DFT results

Calculations on NaBaEuSi<sub>3</sub>O<sub>9</sub> [No. 19] with r2SCAN meta-GGA yield a shear modulus of 37.5 GPa, an E of 96.8 GPa, a negative ratio of transverse to axial strain of 0.29, a crystal density of 4.42 g/cm^3, a bulk modulus of elasticity of 76.9 GPa and a universal elastic anisotropy index of 0.25.

With r2SCAN+U, we obtain for MnGeTeO<sub>6</sub> [No. 149] a shear modulus of 66.4 GPa, an E of 172 GPa, a negative ratio of transverse to axial strain of 0.29, a crystal density of 5.71 g/cm^3, a bulk modulus of elasticity of 128 GPa and a universal elastic anisotropy index of 0.81.

With r2SCAN+rVV10, we obtain for K<sub>2</sub>CuTaS<sub>4</sub> [No. 70] a shear modulus of 11.9 GPa, an E of 30.8 GPa, a negative ratio of transverse to axial strain of 0.29, a crystal density of 3.65 g/cm^3, a bulk modulus of elasticity of 22.7 GPa and a universal elastic anisotropy index of 1.9.

With r2SCAN meta-GGA, we obtain for La2ZrZn [P4mm] a shear modulus of 28.1 GPa, an E of 66.2 GPa, a negative ratio of transverse to axial strain of 0.18, a crystal density of 6.64 g/cm^3, a bulk modulus of elasticity of 34.0 GPa and a universal elastic anisotropy index of 0.61.

With r2SCAN meta-GGA, we obtain for AgGaSn<sub>3</sub> [No. 12] a shear modulus of 8.2 GPa, an E of 23.4 GPa, a negative ratio of transverse to axial strain of 0.42, a crystal density of 6.92 g/cm^3, a bulk modulus of elasticity of 47.7 GPa and a universal elastic anisotropy index of 3.3.

With r2SCAN meta-GGA, we obtain for La4Ag2InAl [R-3m] a shear modulus of 16.5 GPa, an E of 44.5 GPa, a negative ratio of transverse to axial strain of 0.35, a crystal density of 6.53 g/cm^3, a bulk modulus of elasticity of 50.2 GPa and a universal elastic anisotropy index of 0.96.

Calculations on Zr<sub>2</sub>Fe<sub>3</sub>Ni<sub>4</sub> [No. 12] with r2SCAN meta-GGA yield a shear modulus of 60.0 GPa, an E of 160 GPa, a negative ratio of transverse to axial strain of 0.34, a crystal density of 8.12 g/cm^3, a bulk modulus of elasticity of 162 GPa and a universal elastic anisotropy index of 3.1.

With r2SCAN meta-GGA, we obtain for CoNi4Pt3 [P4/mmm] a shear modulus of 87.4 GPa, an E of 233 GPa, a negative ratio of transverse to axial strain of 0.33, a crystal density of 14.6 g/cm^3, a bulk modulus of elasticity of 229 GPa and a universal elastic anisotropy index of 1.3.

With r2SCAN meta-GGA, we obtain for Ni<sub>4</sub>Ga<sub>3</sub>Al [No. 123] a shear modulus of 58.5 GPa, an E of 158 GPa, a negative ratio of transverse to axial strain of 0.35, a crystal density of 8.24 g/cm^3, a bulk modulus of elasticity of 178 GPa and a universal elastic anisotropy index of 3.5.

Calculations on Sc6Zn2ON [Fm-3m] with r2SCAN meta-GGA yield a shear modulus of 88.4 GPa, an E of 209 GPa, a negative ratio of transverse to axial strain of 0.18, a crystal density of 4.29 g/cm^3, a bulk modulus of elasticity of 111 GPa and a universal elastic anisotropy index of 0.00.

Calculations on Ba2Ca4Bi3F2 [I4/mmm] with r2SCAN+rVV10 yield a shear modulus of 26.3 GPa, an E of 64.6 GPa, a negative ratio of transverse to axial strain of 0.23, a crystal density of 5.64 g/cm^3, a bulk modulus of elasticity of 39.7 GPa and a universal elastic anisotropy index of 0.37.

Calculations on SrZn<sub>2</sub>InGa [No. 107] with r2SCAN meta-GGA yield a shear modulus of 27.4 GPa, an E of 70.4 GPa, a negative ratio of transverse to axial strain of 0.28, a crystal density of 6.06 g/cm^3, a bulk modulus of elasticity of 54.3 GPa and a universal elastic anisotropy index of 0.41.

Calculations on cubic double perovskite Ba<sub>2</sub>YRuO<sub>6</sub> with r2SCAN meta-GGA yield a shear modulus of 83.4 GPa, an E of 211 GPa, a negative ratio of transverse to axial strain of 0.26, a crystal density of 6.39 g/cm^3, a bulk modulus of elasticity of 149 GPa and a universal elastic anisotropy index of 0.30.

Calculations on Y4C2BiSb [P-6m2] with r2SCAN meta-GGA yield a shear modulus of 44.6 GPa, an E of 114 GPa, a negative ratio of transverse to axial strain of 0.28, a crystal density of 6.56 g/cm^3, a bulk modulus of elasticity of 86.8 GPa and a universal elastic anisotropy index of 0.01.

With r2SCAN meta-GGA, we obtain for Mg<sub>2</sub>HfSn [No. 123] a shear modulus of 51.6 GPa, an E of 126 GPa, a negative ratio of transverse to axial strain of 0.22, a crystal density of 6.87 g/cm^3, a bulk modulus of elasticity of 76.0 GPa and a universal elastic anisotropy index of 0.13.

Calculations on AsN2Se2 [C2/m] with r2SCAN+rVV10 yield a shear modulus of 8.9 GPa, an E of 23.1 GPa, a negative ratio of transverse to axial strain of 0.30, a crystal density of 3.87 g/cm^3, a bulk modulus of elasticity of 12.6 GPa and a universal elastic anisotropy index of 6.4.

Calculations on Ca2Sc3Sn4 [P21/c] with r2SCAN meta-GGA yield a shear modulus of 38.6 GPa, an E of 95.3 GPa, a negative ratio of transverse to axial strain of 0.23, a crystal density of 4.88 g/cm^3, a bulk modulus of elasticity of 59.8 GPa and a universal elastic anisotropy index of 0.15.

When FeSi2 (Cmce) is measured, the Young's modulus is 205 GPa and the bulk modulus is 243.5 GPa. When FeSi2 (β, orthorhombic, Cmce) is measured, the density is 4.93 g/cm³ (X-ray). With r2SCAN meta-GGA, we obtain for FeSi<sub>2</sub> [No. 12] a shear modulus of 110 GPa, an E of 274 GPa, a negative ratio of transverse to axial strain of 0.24, a crystal density of 5.15 g/cm^3, a bulk modulus of elasticity of 170 GPa and a universal elastic anisotropy index of 0.89.

With r2SCAN+U, we obtain for Ba<sub>4</sub>Y<sub>2</sub>Fe<sub>2</sub>O<sub>11</sub> [No. 26] a shear modulus of 54.4 GPa, an E of 138 GPa, a negative ratio of transverse to axial strain of 0.27, a crystal density of 5.65 g/cm^3, a bulk modulus of elasticity of 99.8 GPa and a universal elastic anisotropy index of 0.09.

With r2SCAN+U, we obtain for BaInMoF<sub>6</sub> [No. 147] a shear modulus of 11.6 GPa, an E of 30.9 GPa, a negative ratio of transverse to axial strain of 0.33, a crystal density of 4.82 g/cm^3, a bulk modulus of elasticity of 19.4 GPa and a universal elastic anisotropy index of 2.7.

Calculations on Ca<sub>2</sub>RuAl<sub>3</sub> [No. 194] with r2SCAN meta-GGA yield a shear modulus of 48.8 GPa, an E of 120 GPa, a negative ratio of transverse to axial strain of 0.23, a crystal density of 3.66 g/cm^3, a bulk modulus of elasticity of 73.4 GPa and a universal elastic anisotropy index of 0.15.

Calculations on MgGa<sub>6</sub>Al<sub>3</sub> [No. 11] with r2SCAN meta-GGA yield a shear modulus of 13.2 GPa, an E of 37.0 GPa, a negative ratio of transverse to axial strain of 0.40, a crystal density of 5.06 g/cm^3, a bulk modulus of elasticity of 62.3 GPa and a universal elastic anisotropy index of 0.43.

With r2SCAN meta-GGA, we obtain for SrMg<sub>6</sub>In<sub>6</sub> [No. 71] a shear modulus of 25.7 GPa, an E of 64.1 GPa, a negative ratio of transverse to axial strain of 0.25, a crystal density of 4.80 g/cm^3, a bulk modulus of elasticity of 42.0 GPa and a universal elastic anisotropy index of 0.27.

With r2SCAN+rVV10, we obtain for Sr2Ca2Sb2S [I4/mmm] a shear modulus of 28.3 GPa, an E of 69.2 GPa, a negative ratio of transverse to axial strain of 0.22, a crystal density of 3.87 g/cm^3, a bulk modulus of elasticity of 41.9 GPa and a universal elastic anisotropy index of 0.71.